compound; symmetry; system; method; remark; result
InAl2As2Sb (100) surface; Imm2, No. 44; 6.3 Å thick film; DFT-LDA; doubtful: it includes the strain energy of another functional's geometry; specific surface energy 0.79 J m⁻²
PdPt2Ni (110) surface; Pmmm, No. 47; 6.7 Å thick film; DFT (PBE); -; magnetic moment 0.48 Bohr magnetons per atom
B3P2As; Imm2; Te substituting for As, 1 in 5; r2SCAN meta-GGA; -; "lattice parameter a 3.276 Å; cell length b 9.887 Å; c-axis lattice parameter 4.642 Å; average distance from the impurity site to the 4 nearest atoms 2.219 Å; ΔV_atom/V_atom 1.985 %"
BAl2P2As (100) surface; Imm2, No. 44; 7.3 Å thick film; PBE+D3(BJ); -; valence band maximum below the vacuum level 5.56 eV
BaClBr; P4/nmm, No. 129; neutral bromine self-interstitial (Br_i), supercell of 24 atoms; DFT (PBE); -; maximum change in position of a host atom 1.310 Å
Si4GeC3; P-43m, No. 215; neutral germanium monovacancy (V_Ge), relative to the pure elements, supercell of 32 atoms; DFT (PBE); -; defect formation energy 1.10 eV
arsenopyrite FeAsS (010) surface; -; 8.4 Å thick film; r2SCAN+rVV10; doubtful; E_vac − E_F 4.81 eV
HfZr; P-6m2; (11-20) surface, 4.8 Å film; DFT (PBEsol); -; "mean distance to the closest neighbouring atom 2.938 Å; geometric slab thickness excluding atomic radii 3.010 Å; closest atom–atom distance 2.907 Å"